Computed values

Al(110)/1L GaS junction by r²SCAN+rVV10 → unrelaxed work of separation W_sep 0.310 J/m², equilibrium interlayer distance d_eq 2.984 Å, contact work function 4.010 eV, vacuum level with the sheet relative to that without it 0.028 eV
monolayer WS2 on W(100) by r²SCAN+rVV10 → unrelaxed work of separation W_sep 1.929 J/m², equilibrium interlayer distance d_eq 2.302 Å, contact work function 4.205 eV, vacuum level with the sheet relative to that without it 0.334 eV
monolayer GaSe on Sn(100) by r²SCAN+rVV10 → unrelaxed work of separation W_sep 0.310 J/m², equilibrium interlayer distance d_eq 3.488 Å, contact work function 4.209 eV, vacuum level with the sheet relative to that without it 0.011 eV
Tl(101̄0)/1L h-BN junction by r²SCAN+rVV10 → unrelaxed work of separation W_sep 0.268 J/m², equilibrium interlayer distance d_eq 3.379 Å, contact work function 3.646 eV, vacuum level with the sheet relative to that without it -0.346 eV